DFT results

CsKZnBe2Te4 (C2/m) / r2SCAN+rVV10 / shear modulus: 13 GPa / Young's modulus: 34 GPa
RbGa$_6$Ge (P$\bar{3}$m1, trigonal) / r2SCAN+rVV10 / energy of formation: -0.08 eV per atom
Zr2WCd2 (I4/mmm) / r2SCAN / energy of formation: -0.02 eV per atom
CaPtIn$_2$(112) surface (Cmcm, orthorhombic) / r2SCAN / surface energy: 0.90 J/m²
CuSc3O6 (Ibca) / r2SCAN / density: 4.23 g/cm³ / energy above competing phases: 72 meV/atom / cohesive energy: 6.28 eV/atom
Pd$_3$Tl (Pm$\bar{3}$m, cubic) / r2SCAN / net moment: 0.00 μB per atom
Hf$_2$TiC$_3$ (P$\bar{3}$m1, trigonal) / r2SCAN / density: 10.40 g/cm³ / energy above competing phases: 41 meV/atom / cohesive energy: 7.72 eV/atom / states at Fermi level: 0.12 per eV per atom
FeV$_3$N$_4$ (P$\bar{6}$m2, hexagonal), neutral missing nitrogen atom / r2SCAN / change of the net moment by a vacancy: 0.00 μB
Si16BC14N (I-42m) / r2SCAN / energy of formation: -0.29 eV per atom
LiBa$_4$Ni (F$\bar{4}$3m, cubic) / r2SCAN / volume: 42.6 Å³ per atom
In$_2$GaN$_3$ (P6$_1$, hexagonal) / r2SCAN / bulk modulus: 155 GPa
NaMg$_2$GaTe$_4$ (I$\bar{4}$, tetragonal) / the study of doping limits (r2SCAN+rVV10, against HSE06's band edges) / n-type doping limit below the conduction-band bottom: 0.72 eV / p-type doping limit above the valence-band top: 1.15 eV / lower doping limit: 0.72 eV
MgZn$_3$As$_3$(100) surface (Imm2, orthorhombic) / r2SCAN / work function: 5.38 eV
NbRh$_4$Zn$_2$Ga (P4/mmm, tetragonal) / r2SCAN / shear modulus: 76.3 GPa / Young's modulus: 205 GPa
GeSb4S7 (C2/m) / vdW-DF-cx / density: 4.64 g/cm³ / energy above competing phases: 39 meV/atom
Cu$_3$PSe$_3$S (Pmn2$_1$, orthorhombic) / r2SCAN / shear modulus: 34 GPa / Young's modulus: 88 GPa
HfZr3O8 (P-1), (102) surface / r2SCAN / surface energy: 1.48 J/m²
Ti$_3$CuAu$_2$ (P4/nmm, tetragonal), neutral missing copper atom / r2SCAN / change of the net moment by a vacancy: 0.00 μB
Mg$_3$Be$_8$Al$_6$Ge$_2$N$_{16}$ (C2/m, monoclinic) / HSE06 with spin-orbit coupling where it matters, over all directions / mean electron mass: 0.37 electron masses
double perovskite La$_2$MgIrO$_6$ / r2SCAN / density: 7.88 g/cm³ / energy above competing phases: -17 meV/atom / cohesive energy: 6.15 eV/atom
TiSn$_2$O$_6$ (P$\bar{4}$2$_1$m, tetragonal) / HSE06 / net moment: 0.00 μB per atom
LaY$_2$Pt$_9$(10$\bar{1}$4) surface (R$\bar{3}$m, rhombohedral) / r2SCAN / surface energy: 1.65 J/m²
Bi$_8$In$_3$IrTa$_3$SbO$_{28}$(101) surface (P1, triclinic) / r2SCAN (remark: may be polar) / surface energy: 0.93 J/m²
Ba$_3$Bi$_3$O$_8$ (P$\bar{1}$, triclinic) / r2SCAN+U / volume: 17.7 Å³ per atom
Zn$_3$GeO$_2$N$_2$ (Pmc2$_1$, orthorhombic) / HSE06 / theoretical least direct gap: 2.44 eV / theoretical band gap with spin-orbit coupling: 2.44 eV / density: 5.88 g/cm³ / energy above competing phases: 17 meV/atom
Pd$_4$Hg$_3$Cd (I4/mmm, tetragonal) / r2SCAN / theoretical band gap: 0.00 eV
Ir$_3$Ge$_2$ (Cmcm, orthorhombic) / r2SCAN / bulk modulus: 249 GPa
Ca3MnN3 (P63/m) / r2SCAN / density: 3.25 g/cm³ / energy above competing phases: 24 meV/atom / cohesive energy: 4.43 eV/atom
Li$_2$Pt$_2$In (R$\bar{3}$m, rhombohedral) / r2SCAN+rVV10 / energy of formation: -0.56 eV per atom
BaAg$_2$GeS$_4$(211) surface (I$\bar{4}$2m, tetragonal) / r2SCAN / surface energy: 0.48 J/m²
KLa6O9 (R-3m) / r2SCAN / bulk modulus: 68 GPa
ZrVNi$_4$(111) surface (F$\bar{4}$3m, cubic) / r2SCAN / surface energy: 2.29 J/m²